Calculated properties

Task: estimate the DD-PBE0 on HSE06 geometries result for the Al<sub>Si</sub>–Cr<sub>i</sub> center in Si (charge 0, spin 5/2, about C3v symmetry, nucleus: Si with 4 Si at 2.35 to 2.36 Å, 4.56 Å from the atom with the most spin, mean of 3 alike).
Answer: local spin population from Voronoi analysis 0.010 electrons